* SrGa2Te2Se2 (Cccm), (131) surface: r2SCAN+rVV10 surface formation energy 0.4 J/m^2